Computed values

gaseous [La(SiMe3)3]2; PBE0-D3(BJ); shortest La-Si bond in the coordination sphere of the central atom: 2.970 angstrom; largest La-Si separation between central La and a ligand Si: 3.192 angstrom; q(La) of the central atom, IAO: 0.48 e; q_Bader(La), central atom: 1.49 e; M···M distance (M = central atom): 3.068 angstrom